V$_{4}$Cr$_{3}$ (Cm)
functional: HSE
remark: doubtful: it includes the strain energy of another functional's geometry
heat of formation: 0.37 eV per atom

HfTaSb$_{2}$ (P2$_{1}$)
functional: HSE
heat of formation: -0.38 eV per atom

La$_{2}$YLuO$_{6}$ (P2$_{1}$/c)
functional: SevenNet-0 (machine-learned potential)
heat of formation: -3.55 eV per atom

Y$_{6}$ZnSe$_{5}$ (C2/m)
functional: r2SCAN+SOC
remark: doubtful: it includes the strain energy of another functional's geometry
heat of formation: -1.81 eV per atom

Cd$_{4}$STe$_{3}$ (P$\bar{4}$3m)
functional: HSE
heat of formation: -0.60 eV per atom

Sr2SnO4 (P42/ncm)
functional: mBEEF
remark: doubtful: it includes the strain energy of another functional's geometry
heat of formation: -2.65 eV per atom

Hf3Se (I-4)
functional: GGA-PBEsol
heat of formation: -0.63 eV per atom

VSnO$_{4}$ (I4$_{1}$md)
functional: r2SCAN+D3(BJ)-ATM
heat of formation: -2.23 eV per atom

Mg$_{3}$PtPd$_{2}$Ga$_{3}$ (P$\bar{6}$2m)
functional: r²SCAN
heat of formation: -0.64 eV per atom

MgHfIr$_{2}$ (P4/mmm)
functional: HSE
remark: doubtful: it includes the strain energy of another functional's geometry
heat of formation: -0.99 eV per atom

α-magnesium orthosilicate
functional: SevenNet-0 (machine-learned potential)
heat of formation: -2.85 eV per atom
experimental value: formation enthalpy -3.2189 eV/atom (298 K)

Sc$_{6}$As$_{4}$SeS (C2)
functional: PET-OMat-S (machine-learned potential)
heat of formation: -1.53 eV per atom

L12 TaIr3 (Pm-3m)
functional: MACE-MPA-0 (machine-learned potential)
heat of formation: -0.68 eV per atom

TaAsTe (Immm)
functional: HSE
remark: doubtful: it includes the strain energy of another functional's geometry
heat of formation: -0.45 eV per atom

Pt$_{5}$Al (P4/mmm)
functional: DFT-LDA
remark: doubtful: it includes the strain energy of another functional's geometry
heat of formation: -0.39 eV per atom

BaMg$_{3}$Ga$_{2}$ (C2/m)
functional: HSE
remark: doubtful: it includes the strain energy of another functional's geometry
heat of formation: -0.30 eV per atom

Ta$_{3}$Mo (Pmma)
functional: r²SCAN
heat of formation: -0.10 eV per atom

Ni$_{3}$AlTe$_{4}$ (I$\bar{4}$2m)
functional: DFT-LDA
remark: doubtful: it includes the strain energy of another functional's geometry
heat of formation: -0.13 eV per atom

Zr$_{6}$Al$_{2}$InN$_{3}$ (Cmcm)
functional: SCAN+rVV10
remark: doubtful: it includes the strain energy of another functional's geometry
heat of formation: -1.28 eV per atom

Ir$_{2}$Rh$_{3}$ (P2$_{1}$/m)
functional: HSE
remark: doubtful: it includes the strain energy of another functional's geometry
heat of formation: -0.01 eV per atom

TiVSn2S8 (P2/m)
functional: rVV10
heat of formation: -0.78 eV per atom

Ga$_{2}$GeSe (I$\bar{4}$2d)
functional: r2SCAN+D3(BJ)
heat of formation: -0.35 eV per atom

InAl2Ga3Se5S (Cm)
functional: r2SCAN+D3(BJ)
heat of formation: -0.75 eV per atom

YCo$_{4}$Sn$_{2}$Ge$_{4}$ (I$\bar{4}$2m)
functional: rev-vdW-DF2
remark: doubtful: it includes the strain energy of another functional's geometry
heat of formation: -0.38 eV per atom

Ru$_{4}$Al$_{5}$Ge (Cmmm)
functional: DFT-LDA
remark: doubtful: it includes the strain energy of another functional's geometry
heat of formation: -0.61 eV per atom

Fr$_{2}$NaLi$_{3}$P$_{2}$ (Pm)
functional: PET-MAD-S 1.6 (machine-learned potential)
heat of formation: -0.54 eV per atom

SiSO (I2$_{1}$2$_{1}$2$_{1}$)
functional: RPA@r2SCAN
heat of formation: -1.85 eV per atom

Ca$_{4}$HfPtO$_{8}$ (P2/m)
functional: r²SCAN
heat of formation: -2.92 eV per atom

Mn3Pt2Ni5 (Pmmm)
functional: MACE-MPA-0 (machine-learned potential)
remark: doubtful: it relaxed to a cell whose proportions differ from the given one's by over 8%
heat of formation: -0.08 eV per atom

SrPdAs (P6$_{3}$/mmc)
functional: GGA-PBEsol
heat of formation: -0.96 eV per atom

MgAgP (F$\bar{4}$3m)
functional: rSCAN
remark: doubtful: it includes the strain energy of another functional's geometry
heat of formation: -0.41 eV per atom

Ni3PdAu2Zn2 (Fmmm)
functional: SevenNet-l3i5 (machine-learned potential)
heat of formation: -0.16 eV per atom